At the DFT-PBEsol level, neutral antisite Sb on the In sublattice (site 3 of 3) in In3Al5P6Sb2 (Cm, No. 8) (48-atom host supercell, chemical potentials taken from the elemental phases) (remark: doubtful: it relaxed to a cell whose proportions differ from the given one's by over 8%) shows a formation energy of 2.02 eV.

According to OFR2, a neutral In-on-Ir antisite in Y5Ir2In4 (Pbam) (44-atom cell, from the pure elements) (remark: doubtful: it includes the strain energy of another functional's geometry) has a formation energy of 1.01 eV.

According to r2SCAN+rVV10, a neutral Sn-on-S antisite (next to 3 Pb and 2 Sn) in Pb3SnS4 (Amm2) (24-atom cell, from the pure elements) has a formation energy of 3.05 eV.

According to PET-MAD-S 1.6+D3(BJ) (machine-learned potential), a neutral S vacancy (site 1 of 2) in TiSn4S2Se8 (P3m1) (45-atom cell, from the pure elements) has a formation energy of 1.71 eV.

At the r2SCAN+rVV10 level, a neutral Ta vacancy (site 1 of 2) in Ta3RuSe8 (Cm) (24-atom cell, from the pure elements) shows a formation energy of 5.14 eV.

According to DFT (LDA), neutral antisite Fe on the Mo sublattice in MoFe4 (I4/m, No. 87) (25-atom simulation cell, Mo-rich chemical potentials) (remark: doubtful: it includes the strain energy of another functional's geometry) has a formation energy of -0.16 eV.

At the MACE-MPA-0 (machine-learned potential) level, a neutral Fe vacancy in FePd6Al (P4/mmm, No. 123) (32-atom host supercell, chemical potentials taken from the elemental phases) shows a formation energy of 1.41 eV.

According to MS0, a neutral In-on-P antisite (site 1 of 2) in In3PSb2 (P3m1) (36-atom cell, from the pure elements) (remark: doubtful: it includes the strain energy of another functional's geometry) has a formation energy of 1.46 eV.

At the DFT-PBEsol level, a neutral Al vacancy (site 1 of 3) in In4Al3Sb7 (Cm, No. 8) (42-atom host supercell, chemical potentials taken from the elemental phases) (remark: doubtful) shows a formation energy of 2.10 eV.

According to DFT-PBEsol, neutral antisite Ni on the Ru sublattice in RuPt2NiAl4 (I4/mmm, No. 139) (32-atom host supercell, chemical potentials taken from the elemental phases) has a formation energy of 0.56 eV.

According to PET-OMAD-S+D3(BJ) (machine-learned potential), neutral antisite Cl on the Br sublattice in ordered LiCl0.75Br0.25 (Pm-3m, No. 221) (32-atom host supercell, chemical potentials taken from the elemental phases) has a formation energy of -0.49 eV.

At the hybrid DFT (HSE06) level, neutral antisite Au on the Sn sublattice (next to 4 Au, 3 Sb and 3 Sn) in Au2InSn2Sb (R3m, No. 160) (24-atom host supercell, chemical potentials taken from the elemental phases) (remark: doubtful: it includes the strain energy of another functional's geometry) shows a formation energy of -0.08 eV.

According to r2SCAN+SOC, neutral antisite In on the Al sublattice (site 2 of 4) in In2Al2N3P (Pm, No. 6) (32-atom host supercell, chemical potentials taken from the elemental phases) (remark: doubtful: it includes the strain energy of another functional's geometry) has a formation energy of 2.79 eV.

At the r2SCAN+D3(BJ) level, a neutral Se vacancy (next to 2 As) in AlAsSe3 (C2/m, No. 12) (30-atom host supercell, chemical potentials taken from the elemental phases) shows a formation energy of 1.62 eV.

According to TM, a neutral Ga vacancy (7-fold site) in Sr3Ag2Ga7 (C2/m, No. 12) (36-atom host supercell, chemical potentials taken from the elemental phases) (remark: doubtful: it includes the strain energy of another functional's geometry) has a formation energy of 1.43 eV.

According to DFT (r2SCAN), a neutral Ca vacancy in Ca2ZnSn (P4/mmm, No. 123) (32-atom host supercell, chemical potentials taken from the elemental phases) has a formation energy of 1.70 eV.